First-principles data

Crystal & Space group & Method & V/N [Å^3/atom] \\
\hline
La$_3$NiIn$_5$ & P-62m, No. 189 & DFT-r2SCAN & 26.5 \\
Mn$_4$Ni$_{15}$Pd & P4/mmm, No. 123 & DFT-r2SCAN & 11.3 \\
MnCmTeO$_6$ & C2/c, No. 15 & r2SCAN+U & 13.1 \\
K$_3$USi$_2$O$_8$ & P-3m1, No. 164 & r2SCAN+U & 15.9 \\
TiPt$_2$Zn & I4/mmm, No. 139 & DFT-r2SCAN & 14.7 \\
Ca$_3$SbO$_6$ & R-3, No. 148 & DFT-r2SCAN & 14.4 \\
CaAg$_2$Ga$_6$ & Immm, No. 71 & DFT-r2SCAN & 19.9 \\
Ta$_3$Pd$_2$Pt$_2$ & Cmmm, No. 65 & DFT-r2SCAN & 16.0 \\